compound  symmetry  theory  result
La₂Pt₃Sn₅  Cmc2₁  DFT-r2SCAN  average Bader charge of La 1.50 e; average Bader charge of Pt -1.43 e; average Bader charge of Sn 0.26 e
LaRh₂Bi₂  P4/nmm  DFT-r2SCAN  intraband plasma frequency 3.60 eV; √⟨v_F²⟩ 4.62 ×10⁵ m/s; electrical resistivity times electron MFP 18.7 ×10⁻¹⁶ Ω m²; ħω_p,min 2.79 eV; maximum Drude plasma frequency 3.94 eV; resistivity–mean free path product along the best axis 15.8 ×10⁻¹⁶ Ω m²
Pb2Cm2O7  Fd-3m  DFT-r2SCAN  effective mass of electrons 0.27 m_e
Cd₂AlTaO₆  P2₁/c  DFT-r2SCAN  formation energy from the elements -2.45 eV per atom